[r2SCAN+rVV10] amorphous SiO2 with one OH group to six Si (modelled as Si36O75H6), reaction Si-OH + H2S → Si-SH + H2O of one molecule with one Si-OH bond, at one 1.62 Å bond picked for a low product, with the attacked Si bonded to 4 O, and the leaving O to 1 H and 1 Si at an angle of 118° to the bond, in the product (remark: the glass is a bond-switching model): distance between the attacked Si and the S of the molecule = 2.12 angstrom